First-principles data

[r2SCAN+rVV10] pristine rhodium (111) substrate, surface Rh atom (bonded to H and 9 Rh; level with the adsorbate-free surface's top heavy atom; one of 3 alike) beside the adsorbed product of the step Et* → CH2=CH2* + H* (earlier: Et is adsorbed alone), 1.01 nm⁻² coverage (remark: the product may have lower forms): Rh–H bond length = 1.87 Å, shortest Rh–Rh bond length = 2.65 Å, longest Rh–Rh bond length = 2.74 Å